Simulation summary

HfRu₂N₃ in P-3m1, #164
functional: DFT-LDA
theoretical band gap: 0.00 eV